Computed values

HSE06 hybrid DFT gives the O–O complex (O_i–O_i) in monoclinic HfO2 (charge +1, spin 1/2, about C1 symmetry, nucleus: O with 3 Hf at 2.07 to 2.13 Å and 1 O at 2.20 Å, 2.2 Å from the atom with the most spin) a spin-up minus spin-down p occupation in the atom's PAW sphere of 0.156 electrons.

HSE06 hybrid DFT gives an oxygen divacancy (VO–VO) in monoclinic ZrO2 in P21/c (charge +1, spin 1/2, on the O site with 4 Zr at a mean 2.21 Å and the O site with 3 Zr at a mean 2.09 Å, about C1 symmetry, nucleus: O with 4 Zr at 2.14 to 2.30 Å, 6.09 Å from the atom with the most spin) a spin-up minus spin-down p occupation in the atom's PAW sphere of 0.006 electrons.

HSE06 hybrid DFT predicts that a vacancy of O next to a vacancy of Si in Si2N2O in Cmc21 (charge 0, spin 1, about C1 symmetry, nucleus: N with 2 Si at 1.70 to 1.71 Å, 3.0 Å from the atom with the most spin) (remark: the ground state is unsure) has a spin-up minus spin-down p occupation in the atom's PAW sphere of 0.488 electrons.

HSE06 hybrid DFT gives Si on N's site next to a vacancy of N in beta-Si3N4 in P63/m (charge -1, spin 1/2, on the N site with 3 Si at a mean 1.74 Å and the N site with 3 Si at a mean 1.74 Å, about C1 symmetry, nucleus: N with 3 Si at 1.73 to 1.74 Å, 6.03 Å from the atom with the most spin) (remark: this charge is never the stable one) a spin-up minus spin-down p occupation in the atom's PAW sphere of 0.008 electrons.

HSE06 hybrid DFT predicts that a vacant Al site (VAl) in corundum (Al2O3) (charge +2, spin 3/2, about C1 symmetry, nucleus: O with 3 Al at 1.85 to 1.95 Å, 3.06 Å from the atom with the most spin) (remark: a lower, rearranged state exists; the state is in doubt) has a spin-up minus spin-down p occupation in the atom's PAW sphere of 0.613 electrons.

HSE06 hybrid DFT predicts that the O–vacancy complex (ON–VN) in wurtzite AlN in P63mc (charge -1, spin 1/2, about Cs symmetry, nucleus: N with 4 Al at 1.86 to 1.91 Å, 3.46 Å from the atom with the most spin, mean of 2 alike) has a spin-up minus spin-down p occupation in the atom's PAW sphere of 0.030 electrons.

HSE06 hybrid DFT gives the O–O complex (O_i–O_i) in 4H-SiC (4H polytype, charge +1, spin 1/2, about Cs symmetry, nucleus: O with 1 C at 1.42 Å and 1 Si at 1.58 Å, part of the defect, 2.27 Å from the atom with the most spin) (remark: this charge is never the stable one) a spin-up minus spin-down p occupation in the atom's PAW sphere of 0.023 electrons.

HSE06 hybrid DFT predicts that Hf on Si's site next to interstitial H in α-quartz SiO2 in P3221 (charge 0, spin 1/2, about C1 symmetry, nucleus: O with 2 Si at 1.61 Å, 2.46 Å from the atom with the most spin) (remark: this charge is never the stable one) has a spin-up minus spin-down p occupation in the atom's PAW sphere of 0.012 electrons.